Calculated properties

Formula & System & Functional & Remark & Segregation energy from a substitutional site in bulk Cu (negative if bound) [eV] \\
\hline
Y impurity at the fcc-Cu Σ13(320)[001] STGB & substitutional at the most open Cu site, one solute per 0.69 nm² & DFT-r2SCAN & this method missed its lab check & -1.82 \\